{"formula": "AgBiF4(110) surface", "sg": "I4_1/amd, #141", "case": "2 F termination above AgBi", "xc": "DFT (r2SCAN)", "mean of the two principal surface stresses (tension positive) [N/m]": 0.2}
{"formula": "CoF2(101) surface", "sg": "P4_2/mnm, #136", "case": "F termination above Co", "xc": "r2SCAN+U", "mean of the two principal surface stresses (tension positive) [N/m]": 1.1}
{"formula": "ZrP2S6(201) surface", "sg": "P4_2/m, #84", "case": "S termination above S", "xc": "DFT (r2SCAN)", "mean of the two principal surface stresses (tension positive) [N/m]": 0.0}
{"formula": "PtCuSn2(10-11) surface", "sg": "P-3m1, #164", "case": "half a plane of Pt termination above Sn", "xc": "DFT (r2SCAN)", "mean of the two principal surface stresses (tension positive) [N/m]": 0.4}
{"formula": "EuGe2(111) surface", "sg": "Cmmm, #65", "case": "Ge termination above Eu", "xc": "DFT (r2SCAN)", "mean of the two principal surface stresses (tension positive) [N/m]": 1.6}
{"formula": "Fe(SO4)2", "sg": "C2/m", "case": "(11-2) surface, ending in O over O (out of SO), S (out of SO), O, O, O, O (out of SO), Fe, S (out of SO) and O", "xc": "r2SCAN+rVV10", "mean of the two principal surface stresses (tension positive) [N/m]": 0.2}
{"formula": "TaSi(110) surface", "sg": "Immm, #71", "case": "Si termination above 2 Ta", "xc": "DFT (r2SCAN)", "mean of the two principal surface stresses (tension positive) [N/m]": 0.7}
{"formula": "rock salt SrTe(100) surface", "sg": "Fm-3m, #225", "case": "SrTe termination above SrTe", "xc": "r2SCAN+rVV10", "mean of the two principal surface stresses (tension positive) [N/m]": 0.6}